{"compound": "Br₈FPu₂", "space_group": "C2/m", "method": "r²SCAN+rVV10", "calculated band gap [eV]": 0.00}
{"compound": "Au₂CaMgZn", "space_group": "I4̄m2", "method": "DFT (r2SCAN)", "calculated band gap [eV]": 0.00}
{"compound": "GaGeMg₂", "space_group": "Amm2", "method": "DFT (r2SCAN)", "calculated band gap [eV]": 0.00}
{"compound": "Cu₂F₈Ge", "space_group": "C2/m", "method": "hybrid DFT (HSE06)", "calculated band gap [eV]": 5.00}
{"compound": "Ac₂CoO₆Tl", "space_group": "P4mm", "method": "r²SCAN+U", "calculated band gap [eV]": 1.58}
{"compound": "Ta₂Te₆V", "space_group": "C2/m", "method": "hybrid DFT (HSE06)", "calculated band gap [eV]": 0.00}
{"compound": "Rh2SbAs", "space_group": "P21/m", "method": "hybrid DFT (HSE06)", "calculated band gap [eV]": 0.00}
{"compound": "AgBr₆NpRb", "space_group": "P3̄1c", "method": "r²SCAN+U", "calculated band gap [eV]": 1.33}
{"compound": "C20H19ClN2O", "space_group": "P1", "method": "hybrid DFT (HSE06)", "calculated band gap [eV]": 4.10}
{"compound": "Ga₄PtRhSc₂", "space_group": "Amm2", "method": "DFT (r2SCAN)", "calculated band gap [eV]": 0.00}
{"compound": "(C₆H₁₀N₂)Cl₂", "space_group": "P1̄", "method": "hybrid DFT (HSE06)", "calculated band gap [eV]": 5.00}
{"compound": "C6H5ClN2O2", "space_group": "P-1", "method": "hybrid DFT (HSE06)", "calculated band gap [eV]": 2.77}
{"compound": "Bi₄O₁₁V₂", "space_group": "P1", "method": "hybrid DFT (HSE06)", "calculated band gap [eV]": 4.09}
{"compound": "Pd₂PtZr", "space_group": "P4/mmm", "method": "DFT (r2SCAN)", "calculated band gap [eV]": 0.00}
{"compound": "AgC₂O₆Y", "space_group": "C2/c", "method": "hybrid DFT (HSE06)", "calculated band gap [eV]": 4.95}
{"compound": "CeF₆Tl₂", "space_group": "Immm", "method": "hybrid DFT (HSE06)", "calculated band gap [eV]": 2.65}